{"formula": "HF-modified Ge(100) (3.1 HF nm⁻² added to the bare p(2×2) buckled-dimer surface)", "case": "recoil ejection of H from the surface, outward normal impulse on the hydrogen atom, bound to 1 surface germanium atom and recessed 0.12 Å from the highest atom, recoil energy 3.308 eV, one trajectory in a 1.28 nm² cell at 0 K", "xc": "r²SCAN molecular dynamics", "magnetic moment within the H's atomic spheres (at 2.27 fs) [μB]": 0.00, "magnetic moment within the H's atomic spheres (at 5.34 fs) [μB]": 0.24, "magnetic moment within the H's atomic spheres (at 9.99 fs) [μB]": 0.34, "magnetic moment within the H's atomic spheres (at 16.6 fs) [μB]": 0.37}
{"formula": "initially bare Si(100), with buckled dimers (p(2×2)), then modified (added HCl: 6.8 per nm²)", "case": "recoil ejection of H from the surface, kick along the outward normal to the H atom, which has 1 H-Si bond to the surface and lies 1.87 Å below the highest atom, 1.18 nm² cell at 0 K, one trajectory after a recoil of 3.861 eV", "xc": "r²SCAN molecular dynamics", "magnetic moment within the H's atomic spheres (at 50.95 fs) [μB]": 0.38}